Computed values

| Crystal | System | Method | Remark | Result |
|---|---|---|---|---|
| TiN (100), bare | reaction [C4H9S]* + Mo(PhEt)2 → [C4H9S]Mo(PhEt)* + PhEt (Mo(PhEt)2 = bis(ethylbenzene)molybdenum) at a full inhibitor layer of butanethiol (bound by BuSH → C4H9S* + ½ H2; 5.6 per nm²), less one molecule per cell,, supercell area of 1.78 nm² | rev-vdW-DF2//r2SCAN+rVV10 | not checked against measurements; a structure isn't fully relaxed; from a constrained structure, not a true saddle; the reference layer relaxed to a lower form | apparent barrier (transition state vs. separated reactants) 3.10 eV |
| amorphous SiO2 film surface with an areal OH density of 4.1/nm² | reaction O-[C6H15Si]* + MoCl5 → O-MoCl4* + [C6H15Si]Cl at a full inhibitor layer of butyl(dimethylamino)dimethylsilane (bound by SiMe2(nBu)(NMe2) + H* → SiC6H15* + C2H7N; 2.1 per nm²), less one molecule per cell,, supercell area of 1.45 nm² | r2SCAN+rVV10 | not checked against measurements; one patch of a glass that a learned potential made; the slab has a lower form | apparent barrier (transition state vs. separated reactants) 1.39 eV; barrier height measured from the adsorbed state 2.06 eV; E(adsorbed products) − E(separated reactants) 0.04 eV; reaction energy from the separated reactants to the separated products 0.17 eV |
| amorphous HfO2 film surface with an areal OH density of 6.7/nm² | reaction O-[C3H9Si]* + Hf(NMe2)4 → O-Hf(NMe2)3* + [C3H9Si]NMe2 (Hf(NMe2)4 = tetrakis(dimethylamido)hafnium) at a full inhibitor layer of hexamethyldisilazane (bound by SiMe3(NHSiMe3) + H* → SiC3H9* + SiC3H11N; 2.5 per nm²), less one molecule per cell,, supercell area of 1.19 nm² | HSE06-D3(BJ)//r2SCAN+rVV10 | not checked against measurements; from a constrained structure, not a true saddle; one patch of a glass that a learned potential made; other bonds change too | apparent barrier (transition state vs. separated reactants) -0.18 eV; barrier height measured from the adsorbed state 1.05 eV |
| Si(111) covered by 1 ML F (one per top Si atom) | etch step (*Si)3SiF + FNO(g) → (*Si)2SiF2 + *Si(NO) (FNO breaking the Si-Si back bond), cell area 1.15 nm² | HSE06-D3(BJ)//r2SCAN+rVV10 | r2SCAN+rVV10 missed its lab check on barriers; a lower path may exist; a structure isn't fully relaxed; the path was followed in a higher electronic state | energy of the transition state relative to the isolated reactants -0.05 eV |
| bare Ru(0001) | reaction HfCl4 → HfCl3* + Cl* at a full inhibitor layer of diethyl sulfide (bound by Et2S → C2H5S* + C2H5*; 2.5 per nm²), less one molecule per cell,, 1.57 nm² cell | rev-vdW-DF2//r2SCAN+rVV10 | not checked against measurements; an unconfirmed saddle | apparent barrier (transition state vs. separated reactants) -2.17 eV; barrier height measured from the adsorbed state 0.27 eV; change in transition-state energy due to the inhibitor (inhibited − uninhibited, most favorable site on each) 0.15 eV |
| a-Si3N4 with 4.3 NH2/nm² and 4.3 NH/nm² | reaction N-H* + MoO2Cl2 → N-MoO2Cl* + HCl at a full inhibitor layer of butylamine (bound by BuNH2 → C4H11N*; 1.7 per nm²), less one molecule per cell,, supercell area of 1.16 nm² | r2SCAN+rVV10 | not checked against measurements; from a constrained structure, not a true saddle; its edge-sharing tetrahedra may be unusually reactive; one patch of a glass that a learned potential made; the products lie above the transition state; the slab has a lower form | apparent barrier (transition state vs. separated reactants) -1.10 eV |
| amorphous Al2O3 film surface with an areal OH density of 7.2/nm² | reaction O-H* + AlMe2(OiPr) → O-AlMe(OiPr)* + CH4 (AlMe2(OiPr) = isopropoxodimethylaluminium) at a full inhibitor layer of aniline (bound by aniline + OH* → C6H6N* + H2O; 4.5 per nm²), less one molecule per cell,, supercell area of 1.11 nm² | HSE06-D3(BJ)//r2SCAN+rVV10 | not checked against measurements; an unconfirmed saddle; one patch of a glass that a learned potential made; other bonds change too; the slab has a lower form | apparent barrier (transition state vs. separated reactants) -0.40 eV; barrier height measured from the adsorbed state 0.66 eV; change in transition-state energy due to the inhibitor (inhibited − uninhibited, most favorable site on each) 1.49 eV |
| a-SiC:H with 42 at.% H (modeled as Si40C44H60) | reaction Si-Si + HF → Si-F + H-Si of one molecule with one Si-Si bond, on average for 3 bonds taken as representative | r2SCAN on r2SCAN+rVV10 geometries | barely checked against measurements; the glass is a bond-switching model; probably about 0.2 eV too low, to judge by coupled cluster on molecules; many such bonds gave no path; at some sites the attacked bond doesn't fully break | ETS (vs. free gas + empty glass) 1.78 eV; E_act with respect to the molecule's most favorable state next to the bond 2.07 eV |
| bare Mo(110) surface | reaction [CHO2]* + MoCl5 → Cl* + [CHO2]MoCl4* at a full inhibitor layer of HCOOH (bound by HCOOH → CHO2* + ½ H2; 7.2 per nm²), supercell area of 1.54 nm² | r2SCAN+rVV10 | not checked against measurements; from a constrained structure, not a true saddle; the constraint may raise the top | apparent barrier (transition state vs. separated reactants) -0.85 eV |
| hydroxylated monoclinic ZrO2(-111) surface with a bridging OH density of 4.5 nm⁻² | reaction O-Zr(NMe2)3* + O3 → O-Zr(NMe2)2(NMeCH2-OOOH)* (oxidant's insertion; following O-H* + Zr(NMe2)4 → O-Zr(NMe2)3* + HNMe2; the grafted Zr is bonded to two O of the surface), surface supercell of 1.33 nm² | RPBE//r2SCAN+rVV10 | not checked against measurements; a higher saddle may lie on the way; a lower path may exist; one determinant describes ozone poorly | apparent activation energy (TS relative to the separated reactants) -0.11 eV; energy barrier of the reverse step 1.42 eV |
| bare W(110) | reaction [CH3O3S]* + HfCl4 → Cl* + [CH3O3S]HfCl3* at a full inhibitor layer of methanesulfonic acid (bound by MeSO3H → CH3SO3* + ½ H2; 6.1 per nm²), 1.48 nm² cell | rev-vdW-DF2//r2SCAN+rVV10 | not checked against measurements | apparent barrier (transition state vs. separated reactants) 1.78 eV; barrier height measured from the adsorbed state 2.71 eV |
| SiO2 (amorphous, Si:OH = 6:1, model formula Si36O75H6) | reaction Si-OH + H2O → Si-OH + H2O of one molecule with one Si-OH bond, one representative site: d(Si–O) = 1.61 Å, ∠Si–O–H = 127°, attacked Si neighbors 4 O, leaving O neighbors 1 H + 1 Si | PBE0-D3(BJ) on r2SCAN+rVV10 geometries | barely checked against measurements; the glass is a bond-switching model; probably about 0.2 eV too low, to judge by coupled cluster on molecules | ETS (vs. free gas + empty glass) 1.01 eV; E_act with respect to the molecule's most favorable state next to the bond 1.49 eV |